Q: What does HSE06 on r²SCAN geometries give for a Zn atom (neighbours O at 1.91, 1.96 and 1.96 Å; nearest metal Ga at 2.61 Å; 4.74 Å from the defect) at an O vacancy holding one H (charge 0; as H on metal; the missing O was bonded to 1 In, 1 Ga and 2 Zn; nearest metals Zn at 1.7 Å, Zn at 1.9 Å, Ga at 2.2 Å, In at 2.4 Å and Ga at 3.5 Å) in a-InGaZnO (In:Ga:Zn = 1:4:1) (remark: a learned potential made the glass; this form is never the stable one in HSE06)?
A: The s-orbital spin population in the atom's PAW sphere is 0.043 electrons, the p component of the local spin magnetization in the PAW sphere is 0.055 electrons and the d-orbital spin population in the atom's PAW sphere is 0.017 electrons.

Q: What does LAK on r²SCAN geometries give for an In atom (neighbours O at 2.01, 2.06, 2.07 and 2.13 Å; nearest metal In at 3.18 Å; 3.41 Å from the defect) at an O vacancy (charge +1; the missing O was bonded to 1 In, 1 Ga and 1 Zn; nearest metals In at 2.3 Å, Zn at 2.3 Å, Ga at 2.6 Å, Zn at 3.2 Å and Zn at 3.4 Å) in amorphous InGaZnO4 of low density (5.53 g/cm³) (remark: a learned potential made the glass; it may ionize in a larger cell)?
A: The s-orbital spin population in the atom's PAW sphere is 0.003 electrons, the p component of the local spin magnetization in the PAW sphere is -0.001 electrons and the d-orbital spin population in the atom's PAW sphere is -0.001 electrons.

Q: What does HSE06 on r²SCAN geometries give for an O atom (neighbours Ga at 1.86 Å (which has 4 O), Ga at 1.93 Å (5 O), Ga at 2.02 Å (5 O); 2.68 Å from the defect) at an O vacancy holding one H (charge 0; as H on metal; the missing O was bonded to 3 Ga; nearest metals Ga at 1.4 Å, Ga at 1.8 Å, Ga at 2.6 Å, Ga at 3.4 Å and Ga at 3.5 Å) in glassy Ga2O3 (remark: a learned potential made the glass; this form is never the stable one in HSE06)?
A: The s-orbital spin population in the atom's PAW sphere is 0.010 electrons and the p component of the local spin magnetization in the PAW sphere is 0.113 electrons.

Task: estimate the LAK on r²SCAN geometries result for an O atom (neighbours Zn at 2.00 Å (which has 4 O), In at 2.11 Å (5 O), In at 2.17 Å (5 O), In at 2.26 Å (4 O); 2.55 Å from the defect) at an O vacancy holding one H (charge 0; as H on metal; the missing O was bonded to 2 In and 2 Zn; nearest metals In at 1.8 Å, In at 2.0 Å, In at 2.5 Å, Zn at 2.5 Å and Zn at 2.8 Å) in amorphous In-Ga-Zn oxide (In:Ga:Zn = 5:1:6) (remark: a learned potential made the glass; it may ionize in a larger cell; this form is never the stable one in HSE06).
Answer: s-orbital spin population in the atom's PAW sphere 0.005 electrons and p component of the local spin magnetization in the PAW sphere 0.046 electrons

Task: estimate the HSE06 on r²SCAN geometries result for an H atom (neighbours Zn at 1.65 Å (which has 3 O), Zn at 1.73 Å (3 O); nearest O at 2.50 and 2.78 Å) at an O vacancy holding one H (charge 0; as H on metal; the missing O was bonded to 1 Ga and 3 Zn; nearest metals Zn at 1.7 Å, Zn at 2.0 Å, Ga at 2.2 Å, Zn at 2.3 Å and Ga at 3.3 Å) in amorphous Ga-Zn mixed oxide with a molar Ga-to-Zn ratio of 1:1 (remark: a learned potential made the glass; this form is never the stable one in HSE06).
Answer: s-orbital spin population in the atom's PAW sphere 0.002 electrons

Task: estimate the r2SCAN result for an O atom (neighbours Zn at 1.96 Å (which has 3 O), In at 2.16 Å (6 O), In at 2.16 Å (5 O), In at 2.31 Å (6 O); 3.15 Å from the defect) at an O vacancy (charge +1; the missing O was bonded to 1 In and 3 Zn; nearest metals Zn at 1.5 Å, Zn at 2.1 Å, In at 2.5 Å, Zn at 3.5 Å and Ga at 3.6 Å) in a-InGaZnO (In:Ga:Zn = 2:1:2) (remark: a learned potential made the glass; it may ionize in a larger cell; this form is never the stable one in HSE06).
Answer: s-orbital spin population in the atom's PAW sphere 0.003 electrons and p component of the local spin magnetization in the PAW sphere 0.028 electrons

Q: What does LAK on r²SCAN geometries give for an O atom (neighbours Ga at 1.80 Å (which has 3 O), In at 2.20 Å (6 O), In at 2.22 Å (6 O); 2.91 Å from the defect) at an O vacancy (charge +1; the missing O was bonded to 1 In and 2 Ga; nearest metals Ga at 1.7 Å, In at 2.1 Å, Ga at 2.4 Å, Ga at 2.7 Å and Ga at 3.5 Å) in amorphous In-Ga mixed oxide with a molar In-to-Ga ratio of 3:1 (remark: a learned potential made the glass; this form is never the stable one in HSE06)?
A: The s-orbital spin population in the atom's PAW sphere is 0.006 electrons and the p component of the local spin magnetization in the PAW sphere is 0.111 electrons.

Task: estimate the HSE06 on r²SCAN geometries result for an H atom (neighbours Ga at 1.55 Å (which has 3 O); nearest O at 2.65 and 2.82 Å) at an O vacancy holding one H (charge 0; as H on metal; the missing O was bonded to 3 Ga; nearest metals Ga at 1.7 Å, Ga at 1.9 Å, Ga at 2.1 Å, Zn at 2.6 Å and Zn at 3.4 Å) in amorphous Ga-Zn mixed oxide with a molar Ga-to-Zn ratio of 1:2 (remark: a learned potential made the glass; it may ionize in a larger cell; this form is never the stable one in HSE06).
Answer: s-orbital spin population in the atom's PAW sphere 0.013 electrons

Task: estimate the HSE06 on r²SCAN geometries result for a Ga atom (neighbours O at 1.87, 1.87, 1.88 and 1.93 Å; nearest metal Ga at 3.05 Å; 4.06 Å from the defect) at an O vacancy (charge +1; the missing O was bonded to 1 In and 2 Ga; nearest metals Ga at 1.7 Å, In at 2.0 Å, Ga at 2.4 Å, Zn at 2.7 Å and Ga at 3.6 Å) in amorphous In-Ga-Zn oxide (In:Ga:Zn = 1:2:1) (remark: a learned potential made the glass; this form is never the stable one in HSE06).
Answer: s-orbital spin population in the atom's PAW sphere 0.003 electrons, p component of the local spin magnetization in the PAW sphere 0.003 electrons and d-orbital spin population in the atom's PAW sphere 0.001 electrons

Task: estimate the r2SCAN result for an O atom (neighbours In at 2.13 Å (which has 4 O), In at 2.13 Å (5 O), In at 2.30 Å (4 O), In at 2.45 Å (6 O); 2.48 Å from the defect) at an O vacancy (charge +1; the missing O was bonded to 3 In and 1 Zn; nearest metals In at 1.7 Å, Zn at 2.4 Å, In at 2.7 Å, In at 2.9 Å and In at 2.9 Å) in amorphous In-Zn mixed oxide with a molar In-to-Zn ratio of 5:1 (remark: a learned potential made the glass; it may ionize in a larger cell; this form is never the stable one in HSE06).
Answer: s-orbital spin population in the atom's PAW sphere 0.011 electrons and p component of the local spin magnetization in the PAW sphere 0.048 electrons

Task: estimate the r2SCAN result for a Ga atom (neighbours O at 1.86, 1.86, 1.86 and 2.15 Å; nearest metal Ga at 2.88 Å; 1.82 Å from the defect) at an O vacancy (charge +1; the missing O was bonded to 2 In and 2 Ga; nearest metals Ga at 1.8 Å, Ga at 1.9 Å, In at 2.6 Å, In at 2.9 Å and Ga at 3.4 Å) in amorphous In-Ga mixed oxide with a molar In-to-Ga ratio of 2:1 (remark: a learned potential made the glass; this form is never the stable one in HSE06).
Answer: s-orbital spin population in the atom's PAW sphere 0.017 electrons, p component of the local spin magnetization in the PAW sphere 0.034 electrons and d-orbital spin population in the atom's PAW sphere 0.012 electrons

Task: estimate the r2SCAN result for an O atom (neighbours Ga at 1.84 Å (which has 4 O), Zn at 1.96 Å (4 O), Zn at 2.05 Å (4 O); 5.2 Å from the defect) at an O vacancy (charge +1; the missing O was bonded to 3 Ga; nearest metals Ga at 1.5 Å, Ga at 2.2 Å, Ga at 2.6 Å, Zn at 3.3 Å and Ga at 3.3 Å) in amorphous Ga-Zn oxide (Ga:Zn = 2:1) (remark: a learned potential made the glass; this form is never the stable one in HSE06).
Answer: s-orbital spin population in the atom's PAW sphere 0.008 electrons and p component of the local spin magnetization in the PAW sphere 0.057 electrons

Q: What does LAK on r²SCAN geometries give for a Zn atom (neighbours O at 1.88, 1.97 and 2.04 Å; nearest metal Zn at 2.82 Å; 2.09 Å from the defect) at an O vacancy (charge +1; the missing O was bonded to 1 In, 1 Ga and 2 Zn; nearest metals Zn at 2.1 Å, Zn at 2.1 Å, In at 2.5 Å, Ga at 2.9 Å and Ga at 3.2 Å) in amorphous In-Ga-Zn oxide (In:Ga:Zn = 3:1:2) (remark: a learned potential made the glass; it may ionize in a larger cell; this form is never the stable one in HSE06)?
A: The s-orbital spin population in the atom's PAW sphere is 0.037 electrons, the p component of the local spin magnetization in the PAW sphere is 0.035 electrons and the d-orbital spin population in the atom's PAW sphere is 0.006 electrons.

Q: What does LAK on r²SCAN geometries give for a Zn atom (neighbours O at 1.96, 1.98, 2.03 and 2.03 Å; nearest metal Zn at 3.08 Å; 2.02 Å from the defect) at an O vacancy (charge +1; the missing O was bonded to 2 Ga and 1 Zn; nearest metals Ga at 1.5 Å, Ga at 1.8 Å, Zn at 2.0 Å, In at 3.2 Å and Zn at 3.2 Å) in a-InGaZnO (In:Ga:Zn = 1:1:2) (remark: a learned potential made the glass; the structure isn't a minimum in HSE06; this form is never the stable one in HSE06)?
A: The s-orbital spin population in the atom's PAW sphere is -0.004 electrons, the p component of the local spin magnetization in the PAW sphere is -0.002 electrons and the d-orbital spin population in the atom's PAW sphere is 0.011 electrons.

Q: What does HSE06 on r²SCAN geometries give for an O atom (neighbours Ga at 1.88 Å (which has 4 O), Ga at 1.89 Å (3 O), Ga at 1.95 Å (5 O); 3.02 Å from the defect) at an O vacancy (charge +1; the missing O was bonded to 2 Ga and 1 Zn; nearest metals Ga at 1.9 Å, Ga at 2.0 Å, Zn at 2.5 Å, Ga at 3.0 Å and Ga at 3.2 Å) in amorphous Ga-Zn oxide (Ga:Zn = 5:1) (remark: a learned potential made the glass; this form is never the stable one in HSE06)?
A: The s-orbital spin population in the atom's PAW sphere is 0.008 electrons and the p component of the local spin magnetization in the PAW sphere is 0.040 electrons.

Q: What does LAK on r²SCAN geometries give for an In atom (neighbours O at 2.10, 2.11, 2.12, 2.13 and 2.16 Å; H at 2.09 Å; nearest metal Zn at 3.10 Å; 2.09 Å from the defect) at interstitial H (charge 0; as H on metal; nearest metals Zn at 1.7 Å, In at 2.1 Å, Zn at 2.4 Å, Zn at 2.9 Å and In at 3.0 Å) in amorphous In-Zn oxide (In:Zn = 1:1) (remark: a learned potential made the glass; the structure isn't a minimum in HSE06; this form is never the stable one in HSE06)?
A: The s-orbital spin population in the atom's PAW sphere is -0.007 electrons, the p component of the local spin magnetization in the PAW sphere is 0.000 electrons and the d-orbital spin population in the atom's PAW sphere is 0.014 electrons.